Computed values

Within HSE06, ordered CsBa$_{0.25}$Ca$_{0.75}$F$_{3}$ (Im$\bar{3}$m, #229) is found to have a calculated electronic band gap E$_{g}$ with SOC included of 8.56 eV.